[r²SCAN] CaAuSn [Imm2], (101) surface, ending in Ca over 2 Sn: workfunction = 2.83 eV
[r²SCAN] V₄MoFe [P4/mmm], (100) facet, half a plane of V₂Fe termination above V₂Mo: workfunction = 3.61 eV
[r²SCAN] GdCu₂Si₂ [I4/mmm], (001) facet, half a plane of Gd termination above Si: workfunction = 2.99 eV
[r2SCAN+rVV10] BiInSe₂ [C2/m], (001) facet, Se termination above In: workfunction = 6.26 eV
[r²SCAN] YAg₂Si₂ [I4/mmm], (101) facet, Y termination above Ag: workfunction = 2.69 eV
[r²SCAN] TiNb₃S₆ [P6₃22], (101̄1) facet, S termination above Nb, S, S, Nb, S, S, Nb, S and Ti: workfunction = 4.45 eV
[r²SCAN] Hf3NbAl8 [R3m], (0001) surface, ending in Hf over Al, Hf and 3 Al: workfunction = 3.57 eV
[r²SCAN] Pt₅ZnAs [P4/mmm], (100) facet, Pt₂Zn termination above Pt₃As: workfunction = 4.92 eV
[r²SCAN] Zr3ZnO [Cmcm], (010) surface, ending in half a plane of O over Zr: workfunction = 3.51 eV
[r²SCAN] FeCo₃Ga₂ [P4/mmm], (001) facet, half a plane of Ga termination above Co and Ga: workfunction = 4.44 eV
[r²SCAN] Zr8C5N3 [R-3m], (10-11) surface, ending in half a plane of Zr over C3N: workfunction = 3.08 eV
[r²SCAN] MnNi₃Al₂ [P3̄m1], (011̄2) facet, MnNi₃Al₂ termination above MnNi₃Al₂: workfunction = 4.73 eV
[r²SCAN] ScHf₂NiIr₂Al₃ [Amm2], (011) facet, Ir termination above Sc: workfunction = 3.67 eV
[r²SCAN] CaPtP [Pmc2₁], (001) facet, Ca termination above Pt: workfunction = 2.99 eV
[r²SCAN] ThAu2Si2 [I4/mmm], (101) surface, ending in Au over Si: workfunction = 4.66 eV
[r²SCAN] RuIrPdPt [P4mm], (100) facet, RuPd termination above IrPt: workfunction = 4.54 eV
[r²SCAN] La₂PdGa₁₀ [I4/mmm], (101) facet, La termination above Ga: workfunction = 3.42 eV
[r²SCAN] Mg₂RhPt [Fm3̄m], (111) facet, half a plane of Pt termination above Mg: workfunction = 4.27 eV
[r²SCAN] Nb3In [Pm-3n], (100) surface, ending in Nb over Nb2In: workfunction = 3.73 eV
[r²SCAN] ordered Zr₂Ge₀.₅Si₀.₅ [P4/mcc], (100) facet, Zr termination above Zr and Si: workfunction = 3.42 eV
[r²SCAN] Sr2Pt3AuSi4 [P-4m2], (001) surface, ending in Si over PtAu: workfunction = 4.80 eV
[r²SCAN] Sc₇AsS₅ [Cmcm], (001) facet, Sc termination above S: workfunction = 3.14 eV
[r²SCAN] LaMgPdGe2 [I-4m2], (101) surface, ending in half a plane of La over Mg: workfunction = 2.50 eV
[r²SCAN] kesterite Cu₂BeSnSe₄, (110) facet, Se termination above CuBe: workfunction = 5.53 eV